Computed values

crystal, space group, case, observed, theory, formation energy [eV per atom]
monoclinic BeSiAsP, "Cc, No. 9", -, -, DFT-r2SCAN, -0.4
Pb3ZrO5, P21/c, -, -, r²SCAN+rVV10, -2.1
orthorhombic CuB₂O₄, "Pbam, No. 55", -, -, r²SCAN+U+rVV10, -2.0
orthorhombic InTe₂, "Pnma, No. 62", -, -, r²SCAN+rVV10, -0.2
monoclinic GaAlZrO₅, "P2₁/c, No. 14", spin-unpolarized, -, r²SCAN+U, -3.1
cubic B₂S₃, "I2₁3, No. 199", -, B2S3 (phase not stated): formation enthalpy = -240.6 kJ/mol (298 K), DFT-r2SCAN, -0.4
tetragonal LiCa₂NiN₂, "P4₂/mnm, No. 136", -, -, DFT-r2SCAN, -0.8
tetragonal W₃Be₄B₄, "I4/mmm, No. 139", -, -, DFT-r2SCAN, -0.2
orthorhombic CrNiSi, "Pnma, No. 62", -, -, DFT-r2SCAN, -0.4
orthorhombic TiW₃Si₂, "Fmm2, No. 42", -, -, DFT-r2SCAN, -0.3
triclinic SrMo₂O₄, "P-1, No. 2", -, -, r²SCAN+rVV10, -2.4
hexagonal Cu₂CoSe₃, "P6₃/mmc, No. 194", -, -, r²SCAN+rVV10, -0.2
monoclinic LiV₆O₁₅, "Cm, No. 8", -, -, DFT-r2SCAN, -2.5
Y2TiAl, Pmma, -, -, DFT-r2SCAN, -0.1
orthorhombic VNi₃, "Pmmn, No. 59", -, -, DFT-r2SCAN, -0.2
cubic VSCl, "F-43m, No. 216", -, -, r²SCAN+rVV10, -1.4
orthorhombic CuCrO₄, "Cmcm, No. 63", -, -, r²SCAN+U, -1.4
triclinic CuGe₂O₅, "P1, No. 1", -, -, DFT-r2SCAN, -1.5
SrGaSn5, Cmc21, -, -, DFT-r2SCAN, -0.2
triclinic Fe₈V₇O₂₄, "P1, No. 1", -, -, r²SCAN+U, -2.0
monoclinic C₅H₄, "P2₁/m, No. 11", -, -, r²SCAN+rVV10, -0.1
In3WN5, P21, -, -, DFT-r2SCAN, -0.1
monoclinic W₃Ru₃Cd, "Cm, No. 8", -, -, DFT-r2SCAN, 0.0
tetragonal AgNOF₄, "I4/m, No. 87", -, -, DFT-r2SCAN, -0.9